Calculated properties

Q: What does r2SCAN give for ScHf₃Zr₄N₈ (space group R3̄m, #166)?
A: The CIELAB lightness L* is 96, the a* coordinate in CIELAB color space is -3, the b* value is 12 and the CIELAB chroma is 12.

Q: What does r2SCAN give for YbPdAuSi₂ (space group I4̄m2, #119)?
A: The CIELAB lightness L* is 75, the a* coordinate in CIELAB color space is 1, the b* value is 10 and the CIELAB chroma is 10.